Q: What does DFT-r2SCAN give for CuAu$_5$Al intermetallic in Cmcm?
A: The D(E$_F$) is 0.25 per eV per atom.

Q: What does DFT-r2SCAN give for HfAgIn intermetallic in Pmmn?
A: The colour parameter L* is 76, the a* is -3, the CIE 1976 b* coordinate is 3 and the metric chroma C*$_{ab}$ is 4.

Task: estimate the r2SCAN+rVV10 result for the francium copper antimonide Fr$_2$CuSb in Cmcm.
Answer: average net Bader charge per Fr atom 0.68 e, average net Bader charge per Cu atom -0.26 e and average net Bader charge per Sb atom -1.09 e

Task: estimate the DFT-r2SCAN result for Y$_2$ZnIn$_3$ intermetallic in Pmm2.
Answer: D(E$_F$) 0.45 per eV per atom

Task: estimate the r2SCAN+rVV10 result for the cesium protactinium oxide Cs$_4$PaO$_4$ in C2/m.
Answer: 2p orbital population per O atom (occupied states) 4.9 and occupied O 2p band center relative to the Fermi level -4.09 eV

Q: What does DFT-r2SCAN give for CaAu7 in Fm-3m?
A: The optical absorption per unit volume of a small spherical particle in water between 400 and 700 nm is 32 μm²/μm³ and the optical absorption per unit volume of a small spherical particle in water between 700 and 1350 nm is 2.9 μm²/μm³.

Task: estimate the DFT-HSE06 result for the mercury indium chloride Hg$_2$InCl in Cmcm.
Answer: computed band gap 0.00 eV

Q: What does DFT-r2SCAN give for Sr$_2$AgAu$_7$ intermetallic in P-4m2?
A: The colour parameter L* is 77, the a* is -2, the CIE 1976 b* coordinate is 12 and the metric chroma C*$_{ab}$ is 12.

Task: estimate the DFT-r2SCAN result for CuZn2Ga8 in C2/m.
Answer: mean atomic volume 17.6 Å³/atom

Q: What does DFT-r2SCAN give for Ba4Zn3 in R-3m?
A: The magnetization M is 0.02 Bohr magnetons per atom.

Task: estimate the DFT-r2SCAN result for Rb4SiS4 in P42/nmc.
Answer: r2SCAN band gap without spin-orbit coupling 3.31 eV

Task: estimate the DFT-r2SCAN result for KAl(SO$_4$)$_2$ in C2/m.
Answer: first-neighbor distance r(S–O) 1.45 Å, first-neighbor distance r(Al–O) 1.85 Å and first-neighbor distance r(K–O) 2.82 Å

Q: What does r2SCAN+rVV10 give for NaPuGe2Br8 in P2/m?
A: The formation enthalpy is -1.18 eV atom⁻¹.

Task: estimate the r2SCAN+rVV10 shifted to the HSE06 gap result for C10H11FeN4O3S in P-1.
Answer: long-wavelength refractive index 1.91, high-frequency dielectric constant 3.65, refractive index n (λ = 589 nm) 2.00, optical anisotropy Δn in the long-wavelength limit 0.443, birefringence (λ = 589 nm) 0.513 and Abbe coefficient 13

Q: What does r2SCAN+rVV10 give for the barium tin arsenide Ba$_2$SnAs$_2$ in P2$_1$/c?
A: The DOS effective mass m$_d$* of the conduction band is 1.7 m0, the N$_C$ (300 K) is 5.6e+19 cm^-3, the energy offset of the second conduction band from the first is 0.05 eV, the valence-band hole effective mass is 1.2 m0, the DOS effective mass m*$_{DOS}$ (holes) is 1.8 m0 and the effective valence band density of states (300 K) is 5.9e+19 cm^-3.

Task: estimate the DFT-r2SCAN result for MgIr$_4$ intermetallic in I4/m.
Answer: 5d orbital population per Ir atom (occupied states) 8.0 and occupied Ir 5d band center relative to the Fermi level -3.47 eV